DFT results

- orthorhombic NiBaF4 [Cmc2_1, No. 36], transition: Néel: HSE06 fit to orders, Monte Carlo Néel temperature by the fit to orders in HSE06 42 K [experimental value: Néel temperature = 70 K]
- tetragonal NiCs2O2 [I4/mmm, No. 139], transition: Néel: HSE06 fit to orders, Monte Carlo Néel temperature by the fit to orders in HSE06 2 K
- wolframite WNiO4, transition: Néel: HSE06 fit to orders, Monte Carlo Néel temperature by the fit to orders in HSE06 32 K [experimental value: Néel temperature = 67 K (wolframite)]